formula  space group  case  theory  result  experiment
MoCrS₄  P6̄m2, No. 187  -  r2SCAN+rVV10  density 4.33 g/cm³; energy above competing phases 95 meV/atom; cohesive energy 4.52 eV/atom; states at Fermi level 0.07 per eV per atom  -
TaGe  P2₁3, No. 198  -  r2SCAN  density 12.63 g/cm³; energy above competing phases 18 meV/atom; cohesive energy 6.23 eV/atom; states at Fermi level 0.31 per eV per atom  -
AlMn₄V₃  Pmmm, No. 47  non-spin-polarized  r2SCAN  density 7.09 g/cm³; cohesive energy 3.92 eV/atom; states at Fermi level 0.986 per eV per atom  -
Sr3SiO5  I4/mcm  -  r2SCAN  density 4.83 g/cm³; energy above competing phases 11 meV/atom; cohesive energy 5.91 eV/atom  -
AlRbBr₆  P1, No. 1  -  r2SCAN+rVV10  density 3.56 g/cm³; energy above competing phases 26 meV/atom; cohesive energy 2.85 eV/atom  -
KCu2Cl3  Immm  -  r2SCAN+rVV10  density 3.55 g/cm³; cohesive energy 3.31 eV/atom  -
V₅TiC₆  C2/m, No. 12  -  r2SCAN  density 5.71 g/cm³; energy above competing phases 60 meV/atom; cohesive energy 6.75 eV/atom; states at Fermi level 0.51 per eV per atom  -
SnPtSc₂  Fm3̄m, No. 225  -  r2SCAN+rVV10  density 8.44 g/cm³; energy above competing phases 164 meV/atom; cohesive energy 5.36 eV/atom; states at Fermi level 0.57 per eV per atom  -
PdSO₃  P2₁/m, No. 11  -  vdW-DF3-opt2  density 4.30 g/cm³; energy above competing phases 42 meV/atom  -
C40 TaSi₂  -  -  r2SCAN  density 9.11 g/cm³; energy above competing phases -104 meV/atom; cohesive energy 6.22 eV/atom; states at Fermi level 0.31 per eV per atom  density 9.14 g/cm³ (given as specific gravity)
CrIn₃O₆  R3̄, No. 148  -  r2SCAN  density 6.69 g/cm³; energy above competing phases 17 meV/atom; cohesive energy 4.75 eV/atom  -
In₂Ni₂Th  P2₁/m, No. 11  -  r2SCAN  density 9.64 g/cm³; cohesive energy 4.39 eV/atom; states at Fermi level 0.543 per eV per atom  -
NiBa₂H₅  I4mm, No. 107  -  r2SCAN  density 4.59 g/cm³; energy above competing phases 1 meV/atom; cohesive energy 3.08 eV/atom  -
Ni₁₂Y₂Ge₇  P6̄, No. 174  -  r2SCAN  density 8.16 g/cm³; energy above competing phases 9 meV/atom; cohesive energy 4.82 eV/atom; states at Fermi level 0.44 per eV per atom  -
Sr2Ca2Sb2O  I4/mmm  -  r2SCAN+rVV10  density 4.46 g/cm³; energy above competing phases -61 meV/atom; cohesive energy 4.32 eV/atom  -
Nb₃NiS₆  P6₃22, No. 182  -  r2SCAN  density 5.04 g/cm³; energy above competing phases -9 meV/atom; cohesive energy 5.36 eV/atom; states at Fermi level 0.37 per eV per atom  density 5.15 g/cm³ (X-ray)
Lu₂CuS₂O₁₄Te₂  P1̄, No. 2  -  r2SCAN+rVV10  density 5.53 g/cm³; energy above competing phases -7 meV/atom; cohesive energy 5.07 eV/atom  -
Co₃Fe₂  I4/mmm, No. 139  -  OFR2  density 8.70 g/cm³; states at Fermi level 0.47 per eV per atom  -
La2RhSi3  P6/mmm  -  r2SCAN  density 5.93 g/cm³; energy above competing phases -60 meV/atom; cohesive energy 5.54 eV/atom; states at Fermi level 0.35 per eV per atom  -
wurtzite HgSe  -  -  PBEsol  density 8.04 g/cm³; energy above competing phases 6 meV/atom; states at Fermi level 0.01 per eV per atom  HgSe (F-43m): density 8.25 g/cm³ (300 K)
CaLi₂GeO₄  I4̄2m, No. 121  -  r2SCAN  density 3.66 g/cm³; energy above competing phases -15 meV/atom; cohesive energy 5.01 eV/atom  -
Pd₅Ba  P6/mmm, No. 191  -  r2SCAN  density 9.58 g/cm³; energy above competing phases -15 meV/atom; cohesive energy 4.12 eV/atom; states at Fermi level 0.91 per eV per atom  density 9.66 g/cm³ (CaCu5 type, X-ray density, X-ray powder diffraction)
L12 Ni₃Fe  -  -  r2SCAN  density 8.87 g/cm³; energy above competing phases -29 meV/atom; cohesive energy 4.79 eV/atom; states at Fermi level 0.61 per eV per atom  -
VTi₁₅O₂₄  P1, No. 1  -  r2SCAN  density 4.65 g/cm³; energy above competing phases 2 meV/atom; cohesive energy 6.72 eV/atom  -
MoO₂  Pnma, No. 62  -  r2SCAN+U  density 5.95 g/cm³; energy above competing phases 83 meV/atom; states at Fermi level 0.06 per eV per atom  MoO2 (monoclinic, P21/c): density 6.34 g/cm³
Fe₉O₁₀  P1̄, No. 2  -  r2SCAN+U  density 5.55 g/cm³; energy above competing phases 42 meV/atom  -
Ni₃Co₃Fe  I4mm, No. 107  -  r2SCAN  density 9.00 g/cm³; energy above competing phases 52 meV/atom; cohesive energy 4.69 eV/atom; states at Fermi level 0.73 per eV per atom  -
CdBeS2  Pna21  -  r2SCAN+rVV10  density 4.08 g/cm³; energy above competing phases 25 meV/atom; cohesive energy 3.83 eV/atom  -
scheelite-type VYO₄  I4₁/a, No. 88  -  r2SCAN  density 4.78 g/cm³; energy above competing phases 24 meV/atom; cohesive energy 6.63 eV/atom  VYO4 (I41/amd): density 4.22 g/cm³ (298 K)
AuTi₂N  P6₃/mmc, No. 194  -  r2SCAN  density 9.55 g/cm³; energy above competing phases 38 meV/atom; cohesive energy 5.62 eV/atom; states at Fermi level 0.37 per eV per atom  -
Co₅Mn₆Ge  Cmmm, No. 65  -  r2SCAN  density 7.96 g/cm³; energy above competing phases 43 meV/atom; cohesive energy 4.10 eV/atom; states at Fermi level 0.56 per eV per atom  -
GaMgAgSe₃  Cc, No. 9  -  r2SCAN  density 4.76 g/cm³; energy above competing phases 19 meV/atom; cohesive energy 3.33 eV/atom  -